Computed values

DFT (r2SCAN) run on CsCuO2 (Cmcm), temp. 300 K finished: frequency below which heat is carried in 100 nm grains (50%) = 199 cm-1, frequency below which heat is carried in 100 nm grains (90%) = 335 cm-1
r²SCAN+U run on CrSnVO6 (P4_2nm), temp. 600 K finished: frequency below which heat is carried in 100 nm grains (50%) = 105 cm-1, frequency below which heat is carried in 100 nm grains (90%) = 299 cm-1
DFT (r2SCAN) run on KPt2S3 (R-3m), temp. 600 K finished: frequency below which heat is carried in 100 nm grains (50%) = 42 cm-1, frequency below which heat is carried in 100 nm grains (90%) = 171 cm-1
r²SCAN+rVV10 run on Ba4SiAs4 (P-43n), temp. 600 K finished: frequency below which heat is carried in 100 nm grains (50%) = 26 cm-1, frequency below which heat is carried in 100 nm grains (90%) = 55 cm-1
DFT (r2SCAN) run on anatase-type tantalum oxide nitride, temp. 600 K finished: frequency below which heat is carried in 100 nm grains (50%) = 113 cm-1, frequency below which heat is carried in 100 nm grains (90%) = 367 cm-1
r²SCAN+rVV10 run on AgBiO2 (P2_1/m), temp. 600 K finished: frequency below which heat is carried in 100 nm grains (50%) = 43 cm-1, frequency below which heat is carried in 100 nm grains (90%) = 265 cm-1
r²SCAN+rVV10 run on SrGaAlSe4 (P4/nbm), at 300 K finished: frequency below which heat is carried in 100 nm grains (50%) = 56 cm-1, frequency below which heat is carried in 100 nm grains (90%) = 147 cm-1
DFT (r2SCAN) run on RbHoO2 (R-3m), at 300 K finished: frequency below which heat is carried in 100 nm grains (50%) = 94 cm-1, frequency below which heat is carried in 100 nm grains (90%) = 174 cm-1